Simulation summary

| formula | case | method | Al-Al distance [Å] | shortest Al-C distance [Å] | shortest Al-Cl distance [Å] |
|---|---|---|---|---|---|
| gaseous [AlMe2Cl]2 | name: chlorodimethylaluminium dimer | ωB97X-D3(BJ) | 3.207 | 1.939 | 2.302 |